First-principles data

DFT-r2SCAN run on Be2SiON2 in I-4m2 finished: ΔHf = -1.90 eV atom⁻¹
r²SCAN+rVV10 run on MnPt2AsF3 in P-1 finished: ΔHf = -1.70 eV atom⁻¹
DFT-r2SCAN run on NbO2 in P21/c, (011) facet finished: workfunction = 3.66 eV
DFT-HSE06 run on Li2MnSiO4 in Pc finished: maximum magnetic moment on an individual atom = 4.06 μB, magnetic polarization J = 0.00 T, min(E_non-FM) − EFM = -5 meV per magnetic atom
DFT-r2SCAN run on Zr3N2 in R-3c finished: total magnetic moment per atom = 0.00 μB per atom
r²SCAN+U+rVV10 run on CoSnF4 in P21/c finished: ΔHf = -2.38 eV atom⁻¹
DFT-r2SCAN run on Zn3GeO5 in Cc finished: volume = 12.9 Å³/atom
r²SCAN+rVV10 run on MoO2Cl in Cm (remark: the magnetic order is undecided) finished: total magnetic moment per atom = 0.07 μB per atom
r²SCAN+U run on NiAlTaO4(O2) in P21 finished: total magnetic moment per atom = 0.00 μB per atom
DFT-r2SCAN run on GaTiSbO6 in P42nm, (110) surface finished: γ_surf = 1.02 J m-2
DFT-r2SCAN run on CsBaAs in F-43m, (110) facet finished: γ_surf = 0.23 J m-2
DFT-r2SCAN run on Cr2P in Pnnm, (100) facet finished: workfunction = 4.71 eV
r²SCAN+rVV10 run on La2SnO4 in P21/c finished: total magnetic moment per atom = 0.00 μB per atom
DFT-r2SCAN run on PtGe3 in P-3m1 finished: crystal density = 8.67 g/cm³, signed distance to the hull of all other phases (positive above) = 39 meV atom⁻¹, crystal binding energy relative to isolated atoms = 4.55 eV atom⁻¹, electronic DOS g(EF) = 0.20 per eV per atom
DFT-r2SCAN run on CoPd2Be3 in P-3m1 finished: compression modulus = 173 GPa
HSE06 with spin-orbit coupling run on KNbMoO6 in Cc finished: difference between the direct and fundamental band gaps (HSE06+SOC) = 0.21 eV, HSE06 band gap reduction due to spin-orbit coupling = 0.01 eV
PBEsol+U+V (U and V by linear response) run on VAsO4 in Pnma, element: V finished: maximum atomic moment m_max within PBEsol+U+V = 1.51 μB
DFT-r2SCAN run on Nb4V3Mn11 in P4/mmm, (109) facet finished: γ_surf = 2.02 J m-2
r²SCAN+rVV10 run on In2SnO2 in Cmcm finished: volume = 18.7 Å³/atom
DFT-r2SCAN run on MgNb4FeGa18 in Cmmm finished: rigidity modulus = 55 GPa, E-modulus = 142 GPa
r²SCAN+U+rVV10 run on Bi2CoO5 in P1 finished: ΔHf = -1.25 eV atom⁻¹
r²SCAN+rVV10 run on HgSnGeAs2 in Imma, (103) surface finished: workfunction = 4.57 eV
DFT-r2SCAN run on Hf2TaWTc3Zn in P4mm finished: crystal density = 13.63 g/cm³, signed distance to the hull of all other phases (positive above) = 68 meV atom⁻¹, crystal binding energy relative to isolated atoms = 6.48 eV atom⁻¹, electronic DOS g(EF) = 0.33 per eV per atom
r²SCAN+rVV10 run on BiSbSe4 in R-3m finished: crystal density = 6.62 g/cm³, signed distance to the hull of all other phases (positive above) = 136 meV atom⁻¹, crystal binding energy relative to isolated atoms = 2.86 eV atom⁻¹, electronic DOS g(EF) = 0.75 per eV per atom